CoMn5O12 (space group C2/m), calculated at 600 K
functional: r2SCAN+U+rVV10
median speed (heat carriers along the worst direction): 1.8 km/s
median lifetime (heat carriers along the worst direction): 14 ps

Pt5ZnP (space group P4/mmm)
functional: r2SCAN
mean on site force constant (Pt): 178 N/m
mean on site force constant (Zn): 70 N/m
mean on site force constant (P): 165 N/m

ZnIn2GeN4 (space group I-42m)
functional: r2SCAN
rms displacement at 298 K (N, c): 0.070 Å
rms displacement at 298 K (N, perpendicular to c): 0.070 Å

SbAsO4 (space group P21/m)
functional: r2SCAN and r2SCAN+rVV10
static dielectric constant: 16